DFT results

When GdV2B6 [Immm] is calculated with DFT-PBE, the net moment is 0.74 μB/atom.